crystal	symmetry	method	result
La6Ti3S14	P3	r2SCAN	band gap pressure coefficient -3.1 meV/GPa; theoretical dE_g/d ln V 0.19 eV; theoretical direct band gap deformation potential ∂E$_g$,dir/∂ln V 0.19 eV; d(log moment)/d(log volume) 0.20; K 62.5 GPa
hexagonal NiRbF$_3$	-	r2SCAN+U	band gap pressure coefficient 37.0 meV/GPa; theoretical dE_g/d ln V -2.53 eV; theoretical direct band gap deformation potential ∂E$_g$,dir/∂ln V -0.94 eV; d(log moment)/d(log volume) 0.04; K 68.4 GPa
MnO7Y3	C2221	r2SCAN+U	band gap pressure coefficient -2.8 meV/GPa; theoretical dE_g/d ln V 0.43 eV; theoretical direct band gap deformation potential ∂E$_g$,dir/∂ln V 1.01 eV; d(log moment)/d(log volume) 0.28; K 155 GPa
RbAuH	Cmmm	r2SCAN+rVV10	band gap pressure coefficient -98.2 meV/GPa; theoretical dE_g/d ln V 1.84 eV; theoretical direct band gap deformation potential ∂E$_g$,dir/∂ln V 0.61 eV; K 18.7 GPa
LiBF$_4$	P3$_1$21, No. 152	r2SCAN	band gap pressure coefficient 274 meV/GPa; theoretical dE_g/d ln V -2.94 eV; theoretical direct band gap deformation potential ∂E$_g$,dir/∂ln V -2.72 eV; K 10.8 GPa
Ca3Y3AgS8	R-3m	r2SCAN	band gap pressure coefficient -38.2 meV/GPa; theoretical dE_g/d ln V 2.52 eV; theoretical direct band gap deformation potential ∂E$_g$,dir/∂ln V 2.28 eV; K 66.0 GPa
TaInSr$_2$O$_6$	C2/m, No. 12	r2SCAN	band gap pressure coefficient 44.0 meV/GPa; theoretical dE_g/d ln V -7.10 eV; theoretical direct band gap deformation potential ∂E$_g$,dir/∂ln V -7.10 eV; K 161 GPa
MnLaO$_4$	I4$_1$/amd, No. 141	r2SCAN+U	band gap pressure coefficient 4.7 meV/GPa; theoretical dE_g/d ln V -0.50 eV; theoretical direct band gap deformation potential ∂E$_g$,dir/∂ln V -0.72 eV; d(log moment)/d(log volume) 0.20; K 107 GPa
BaBSe3	P21/c	r2SCAN+rVV10	band gap pressure coefficient -16.3 meV/GPa; theoretical dE_g/d ln V 0.46 eV; theoretical direct band gap deformation potential ∂E$_g$,dir/∂ln V 0.81 eV; K 28.4 GPa
CH$_4$O$_2$N$_2$	P2$_1$2$_1$2$_1$, No. 19	r2SCAN+rVV10	band gap pressure coefficient -51.4 meV/GPa; theoretical dE_g/d ln V 1.61 eV; theoretical direct band gap deformation potential ∂E$_g$,dir/∂ln V 1.51 eV; K 31.3 GPa
IrSnCrO$_6$	P4$_2$nm, No. 102	r2SCAN+U	band gap pressure coefficient -11.9 meV/GPa; theoretical dE_g/d ln V 2.69 eV; theoretical direct band gap deformation potential ∂E$_g$,dir/∂ln V 2.76 eV; d(log moment)/d(log volume) 0.65; K 226 GPa
tetragonal CsAuI3 perovskite	I4/mmm	r2SCAN+rVV10	band gap pressure coefficient -276 meV/GPa; theoretical dE_g/d ln V 4.51 eV; theoretical direct band gap deformation potential ∂E$_g$,dir/∂ln V 4.27 eV; K 16.3 GPa
C$_{10}$H$_8$ClMnN$_3$O$_2$	P-1, No. 2	r2SCAN+rVV10	band gap pressure coefficient -113 meV/GPa; theoretical dE_g/d ln V 1.26 eV; theoretical direct band gap deformation potential ∂E$_g$,dir/∂ln V 1.05 eV; d(log moment)/d(log volume) 0.00; K 11.1 GPa
HfRb$_4$O$_4$	P-1, No. 2	r2SCAN	band gap pressure coefficient 112 meV/GPa; theoretical dE_g/d ln V -3.72 eV; theoretical direct band gap deformation potential ∂E$_g$,dir/∂ln V -4.01 eV; K 33.3 GPa
C$_{14}$H$_8$CuF$_4$N$_4$O$_4$	P-1, No. 2	r2SCAN+rVV10	band gap pressure coefficient 18.8 meV/GPa; theoretical dE_g/d ln V -0.26 eV; theoretical direct band gap deformation potential ∂E$_g$,dir/∂ln V 1.57 eV; K 13.6 GPa
Na2Se2O7	P-1	r2SCAN	band gap pressure coefficient 25.8 meV/GPa; theoretical dE_g/d ln V -0.74 eV; theoretical direct band gap deformation potential ∂E$_g$,dir/∂ln V -1.43 eV; K 28.7 GPa